ordered GaSe0.75S0.25 (C2/m), 2D sheet, 1L nanosheet by r2SCAN+D3(BJ) => avg. NN distance rNN 2.407 Å, thickness between the outermost atoms 4.791 Å, length of lattice vector a 3.711 Å, b lattice parameter 6.422 Å
Ti2RuNi2Al5(110) surface (P4/mmm), thickness t = 8.2 Å by r²SCAN => avg. NN distance rNN 2.531 Å, film thickness (nucleus to nucleus) 6.409 Å, shortest nearest-neighbor distance 2.365 Å
Sc2RhGeSi(001) surface (C2/m), thickness t = 8.4 Å by r²SCAN => avg. NN distance rNN 2.571 Å, film thickness (nucleus to nucleus) 6.557 Å, shortest nearest-neighbor distance 2.338 Å
Ir3Sn4, thin (10-11)-oriented layer, ≈7 Å thick, Sn → Ge substitution at the outermost Sn sites by PBEsol => avg. NN distance rNN 2.579 Å, thickness between the outermost atoms 4.741 Å, nearest-neighbour separation between a substitutional atom and the host film 2.498 Å